We ran PBEsol on r²SCAN+rVV10 geometries on a freestanding HfO2 membrane with (011) faces and 10 cation layers, derived from the monoclinic P21/c polymorph (clean slab) (remark: not checked against measurements) and found that its specific surface energy (mean of both faces) is 1.64 J m-2, its relative energy with the bulk monoclinic (P21/c) phase set to zero is 380.4 meV per cation and its magnitude of the vacuum-level step across the film is 0.00 eV.